Simulation summary

Sr2CdIrO6 (P21/c)
functional: r²SCAN
electron band mass: 4.70 mₑ

K7O2I2Cl (I4/mmm)
functional: r2SCAN+rVV10
electron band mass: 0.42 mₑ

ZnNi4O8 (R-3m)
functional: r2SCAN+U
electron band mass: 1.30 mₑ

RbBeI3 (C2/m)
functional: r2SCAN+rVV10
electron band mass: 0.75 mₑ